{"formula": "MgCr2V2S8", "sg": "No. 44", "xc": "r2SCAN", "11 component of the elastic stiffness tensor in Voigt notation [GPa]": 122, "12 component of the elastic stiffness tensor in Voigt notation [GPa]": 33.2, "13 component of the elastic stiffness tensor in Voigt notation [GPa]": 49.3, "22 component of the elastic stiffness tensor in Voigt notation [GPa]": 112, "23 component of the elastic stiffness tensor in Voigt notation [GPa]": 51.7, "33 component of the elastic stiffness tensor in Voigt notation [GPa]": 96.3}
{"formula": "Ge(SO4)2", "sg": "No. 146", "xc": "r2SCAN", "11 component of the elastic stiffness tensor in Voigt notation [GPa]": 110, "12 component of the elastic stiffness tensor in Voigt notation [GPa]": 30.8, "13 component of the elastic stiffness tensor in Voigt notation [GPa]": 51.7, "33 component of the elastic stiffness tensor in Voigt notation [GPa]": 115, "44 component of the elastic stiffness tensor in Voigt notation [GPa]": 40.3, "14 component of the elastic stiffness tensor in Voigt notation [GPa]": -6.0}
{"formula": "PtRhF6", "sg": "No. 2", "xc": "r2SCAN", "44 component of the elastic stiffness tensor in Voigt notation [GPa]": 40.8, "55 component of the elastic stiffness tensor in Voigt notation [GPa]": 49.9, "66 component of the elastic stiffness tensor in Voigt notation [GPa]": 27.7, "14 component of the elastic stiffness tensor in Voigt notation [GPa]": 18.7, "15 component of the elastic stiffness tensor in Voigt notation [GPa]": -3.6, "16 component of the elastic stiffness tensor in Voigt notation [GPa]": 1.5}
{"formula": "double perovskite La2CoPtO6", "xc": "r2SCAN+U", "46 component of the elastic stiffness tensor in Voigt notation [GPa]": 6.1}
{"formula": "Nb2PtGa", "sg": "No. 11", "xc": "r2SCAN", "44 component of the elastic stiffness tensor in Voigt notation [GPa]": 55.4, "55 component of the elastic stiffness tensor in Voigt notation [GPa]": 65.2, "66 component of the elastic stiffness tensor in Voigt notation [GPa]": 74.4, "15 component of the elastic stiffness tensor in Voigt notation [GPa]": 2.4, "25 component of the elastic stiffness tensor in Voigt notation [GPa]": 17.9, "35 component of the elastic stiffness tensor in Voigt notation [GPa]": -29.8}
{"formula": "C24H24CoN6O4", "sg": "No. 2", "xc": "r2SCAN+rVV10", "45 component of the elastic stiffness tensor in Voigt notation [GPa]": 2.4, "46 component of the elastic stiffness tensor in Voigt notation [GPa]": 2.4, "56 component of the elastic stiffness tensor in Voigt notation [GPa]": -2.8}
{"formula": "CoNi3", "sg": "No. 139", "xc": "r2SCAN", "11 component of the elastic stiffness tensor in Voigt notation [GPa]": 300, "12 component of the elastic stiffness tensor in Voigt notation [GPa]": 190, "13 component of the elastic stiffness tensor in Voigt notation [GPa]": 171, "33 component of the elastic stiffness tensor in Voigt notation [GPa]": 298, "44 component of the elastic stiffness tensor in Voigt notation [GPa]": 148, "66 component of the elastic stiffness tensor in Voigt notation [GPa]": 161}
{"formula": "CrB-type YGe", "xc": "r2SCAN", "11 component of the elastic stiffness tensor in Voigt notation [GPa]": 162, "12 component of the elastic stiffness tensor in Voigt notation [GPa]": 36.9, "13 component of the elastic stiffness tensor in Voigt notation [GPa]": 72.3, "22 component of the elastic stiffness tensor in Voigt notation [GPa]": 193, "23 component of the elastic stiffness tensor in Voigt notation [GPa]": 18.6, "33 component of the elastic stiffness tensor in Voigt notation [GPa]": 157}
{"formula": "RbKCO3", "sg": "No. 15", "xc": "r2SCAN", "remark": "elastically unstable", "44 component of the elastic stiffness tensor in Voigt notation [GPa]": -1.7, "55 component of the elastic stiffness tensor in Voigt notation [GPa]": 11.9, "66 component of the elastic stiffness tensor in Voigt notation [GPa]": 27.0, "15 component of the elastic stiffness tensor in Voigt notation [GPa]": -10.9, "25 component of the elastic stiffness tensor in Voigt notation [GPa]": -3.9, "35 component of the elastic stiffness tensor in Voigt notation [GPa]": -1.4}
{"formula": "C17H12Cl2N2O2Pb", "sg": "P-1", "xc": "r2SCAN+rVV10", "45 component of the elastic stiffness tensor in Voigt notation [GPa]": 2.3, "46 component of the elastic stiffness tensor in Voigt notation [GPa]": 2.0, "56 component of the elastic stiffness tensor in Voigt notation [GPa]": 0.0}
{"formula": "Y2Co2Zn3", "sg": "No. 12", "xc": "r2SCAN", "46 component of the elastic stiffness tensor in Voigt notation [GPa]": 9.2}
{"formula": "Zr5Mn", "sg": "No. 65", "xc": "r2SCAN", "11 component of the elastic stiffness tensor in Voigt notation [GPa]": 181, "12 component of the elastic stiffness tensor in Voigt notation [GPa]": 69.6, "13 component of the elastic stiffness tensor in Voigt notation [GPa]": 66.5, "22 component of the elastic stiffness tensor in Voigt notation [GPa]": 176, "23 component of the elastic stiffness tensor in Voigt notation [GPa]": 64.7, "33 component of the elastic stiffness tensor in Voigt notation [GPa]": 198}